DFT results

According to DFT (r2SCAN), rhombohedral Ni7MgCa2B2 (R-3m, #166) has an E_form of -0.3 eV/atom.